Computed values

| Compound | Symmetry | Functional | Result | measured |
|---|---|---|---|---|
| Sr(OH)Br (strontium hydroxide bromide) | C2/m, monoclinic | r²SCAN | calculated E_g (direct) 5.05 eV | - |
| KSbB₂O₆ | Cc, monoclinic | r²SCAN | calculated E_g (direct) 4.10 eV; calculated SOC-corrected band gap 3.88 eV | - |
| Ba₃IrO₆ | P4/mnc, tetragonal | r²SCAN | calculated E_g (direct) 0.79 eV; calculated SOC-corrected band gap 0.66 eV | - |
| KIn3Cr2O8(OH)6 | R-3m | r²SCAN | calculated E_g (direct) 2.94 eV | - |
| InGaF₆ | R3̄, rhombohedral | r²SCAN | calculated E_g (direct) 5.60 eV | - |
| AgInGeSe₄ | I4̄, tetragonal | r2SCAN+rVV10 | calculated E_g (direct) 1.36 eV | - |
| SrGaAsO | P6₃mc, hexagonal | r²SCAN | calculated E_g (direct) 1.78 eV | - |
| Sr₃Ca₅Te₈ | R3̄m, rhombohedral | r2SCAN+rVV10 | calculated E_g (direct) 1.94 eV; calculated SOC-corrected band gap 1.66 eV | - |
| orthorhombic perovskite sodium magnesium fluoride | - | r²SCAN | calculated E_g (direct) 8.04 eV | - |
| Ca₃SnSi₂O₉ | P2₁/c, monoclinic | r²SCAN | calculated E_g (direct) 4.43 eV; calculated SOC-corrected band gap 4.39 eV | - |
| CuC₂S₂O₆F₆ (copper(II) triflate) | P1̄, triclinic | r2SCAN+rVV10 | calculated E_g (direct) 1.24 eV | - |
| AgCuCdGeSe₄ | I4̄, tetragonal | r2SCAN+rVV10 | calculated E_g (direct) 0.13 eV | - |
| ZnO (zinc oxide) | R3m, rhombohedral | r²SCAN | calculated E_g (direct) 1.20 eV | ZnO (P63mc): band gap 3.2 eV (300 K) |
| Li₂BeH₄ (lithium tetrahydroberyllate) | P2₁/c, monoclinic | r²SCAN | calculated E_g (direct) 5.07 eV | - |
| BaCo(CO₃)₂ | P1̄, triclinic | r2SCAN+U | calculated E_g (direct) 3.58 eV | - |
| Ba2AgScO4 | P4/mmm | r²SCAN | calculated E_g (direct) 2.47 eV | - |